Simulation summary

- Rb3TiF7 (space group P4/mbm): DFT (r2SCAN) position of the strongest Raman peak 611 cm⁻¹, area percentage of the strongest Raman peak 47, scattering efficiency of the strongest Raman-active phonon 40 ×10⁻⁹ per cm per sr, summed Raman efficiency ΣS_i (all peaks) 84 ×10⁻⁹ per cm per sr, mean optical dielectric constant 2.19
- cubic LaPdBi (space group F-43m): r²SCAN+rVV10 and r²SCAN position of the strongest Raman peak 103 cm⁻¹, area percentage of the strongest Raman peak 98, scattering efficiency of the strongest Raman-active phonon 56000 ×10⁻⁹ per cm per sr, summed Raman efficiency ΣS_i (all peaks) 57000 ×10⁻⁹ per cm per sr, mean optical dielectric constant 19.02
- orthorhombic RbPbPS4 (space group P2_12_12_1): r²SCAN+rVV10 and r²SCAN position of the strongest Raman peak 421 cm⁻¹, area percentage of the strongest Raman peak 21, scattering efficiency of the strongest Raman-active phonon 570 ×10⁻⁹ per cm per sr, summed Raman efficiency ΣS_i (all peaks) 2800 ×10⁻⁹ per cm per sr, mean optical dielectric constant 4.90
- orthorhombic Rb2O2H2SeCl4 (space group Cmc2_1): DFT (r2SCAN) position of the strongest Raman peak 245 cm⁻¹, area percentage of the strongest Raman peak 26, scattering efficiency of the strongest Raman-active phonon 420 ×10⁻⁹ per cm per sr, summed Raman efficiency ΣS_i (all peaks) 1600 ×10⁻⁹ per cm per sr, mean optical dielectric constant 3.00